Computed values

[HSE06] Rb2TaNbO6 in Imm2, on the lattice of K2TaNbO6: theoretical electronic band gap = 3.4 eV
[HSE06] Cs2InGaSe4 in C2: theoretical electronic band gap = 3.2 eV
[PBEsol] Al5NP3As in Imm2 (remark: doubtful): direction-averaged hole mass mh (harmonic mean) = 0.339 m_e
[PBEsol+D4] Cs3SO4F in P-43m: ΔEf = -2.1 eV per atom
[EAM (force field)] TiAu5 in Cmmm, external pressure of 5 GPa: min. optical phonon freq. at Γ (imag. as negative) = 72.97 cm⁻¹
[optB88-vdW] LaYSbBi in Cm: near-Fermi-level density of states (DOS, window half-width ≈ 0.4 eV) = 0.174 states/eV per atom
[PET-OMAD-S (machine-learned potential)] InGa2AlAs4 in I-4: volume = 24 Å³ per atom
[MS0] InScCu2O2Te2 in P4mm, at 10 GPa: volume = 16 Å³ per atom
[r2SCAN+SOC] Hf2Zr2CN3 in Cmmm: volume = 12 Å³ per atom
[r2SCAN] CuGaSiSe4 in I-4: min. optical phonon freq. at Γ (imag. as negative) = 73.88 cm⁻¹, relative permittivity εr (electronic contribution, averaged over directions) = 7.473, directionally averaged long-wavelength refractive index = 2.734
[r2SCAN] In2Al2PSb3 in R3m, -3% biaxial strain in the (0001) plane: lattice parameter a = 4.244 Å, c lattice constant = 43.87 Å, ρ = 4.949 g/cm3, average nearest-neighbor distance ⟨dNN⟩ = 2.594 Å, min. Al–1NN distance = 2.378 Å, maximum distance from Al to its first-shell neighbors = 2.653 Å
[HSE06] VMo4 in R-3m (remark: doubtful: it includes the strain energy of another functional's geometry): ΔEf = -0.1 eV per atom
[HSE06] LaOsSi3 in I4mm: near-Fermi-level density of states (DOS, window half-width ≈ 0.2 eV) = 0.298 states/eV per atom
[optB88-vdW] Zr3SnH in Pm-3m: near-Fermi-level density of states (DOS, window half-width ≈ 0.2 eV) = 1.144 states/eV per atom
[r2SCAN] CsKAgSb in P2_1/m: low-frequency dielectric constant = 11
[PET-OMAD-S (machine-learned potential)] Ir3Si in I4/mcm (remark: without LO-TO splitting): top zone-centre optical mode = 419 cm⁻¹